[r2SCAN on HSE06 geometries] 4H-SiC, carbon-site chlorine complexed with silicon-site vanadium, 4H polytype, charge +2, spin 1, on the quasi-cubic site of C and the quasi-cubic site of Si, about C3v symmetry, nucleus: C with 4 Si at 1.93 to 1.96 Å and 1 V at 2.41 Å, 2.41 Å from the atom with the most spin (remark: in a test radical the isotropic part was over 25% off the all-electron value): ¹³C Fermi contact term a = -0.61 MHz, ¹³C anisotropic hyperfine parameter b (A∥ = a + 2b) = 0.17 MHz
[DD-PBE0 on HSE06 geometries] cubic diamond (C), Al_C–Vac_C, charge 0, spin 1/2, about Cs symmetry, nucleus: C with 4 C at 1.54 to 1.56 Å, 2.46 Å from the atom with the most spin: ¹³C Fermi contact term a = 11.9 MHz, ¹³C anisotropic hyperfine parameter b (A∥ = a + 2b) = 2.81 MHz, spin-up minus spin-down electron count in the atom's Voronoi cell = 0.019 electrons